Calculated properties

Within r2SCAN+SOC, the (001) surface of LaIrIn2 (Cmcm) (8.1 Å film) is found to have a density of states within about 0.2 eV of the Fermi level of 0.690 states/eV per atom.
Within r²SCAN, the (100) surface of N5Ta4 (No. 87) (10.2 Å thick layer) is found to have a density of states within about 0.2 eV of the Fermi level of 0.248 states/eV per atom.
Within PBEsol, the (101) surface of Zr5Fe4Rh (P4/mmm) (12.4 Å film) is found to have a density of states within about 0.2 eV of the Fermi level of 0.918 states/eV per atom, a spin polarisation near the Fermi level of 0.13 % and a largest spin moment on one atom of 2.292 μB.
The (10-10) surface of CaHgSn (No. 186) (4.2 Å thick layer) was studied in PBEsol, where its density of states within about 0.2 eV of the Fermi level equals 0.538 states/eV per atom.